K5Pb3CuI12 in P1
functional: HSEsol
calculated band gap: 3.33 eV

HgAl2S4 in Pc
functional: an optimally tuned hybrid (PBE-based)
tuned short-range Fock exchange fraction α: 32.5 %
⟨r²⟩ − ⟨r⟩² of the Wannier function used for tuning: 1.96 Å²

CaY10HfON11 in P4/mmm, #123
functional: r2SCAN+rVV10
magnetization M: 0.00 Bohr magnetons per atom

ScInZr2N2 in P63/mmc
functional: r²SCAN
magnetization M: 0.00 Bohr magnetons per atom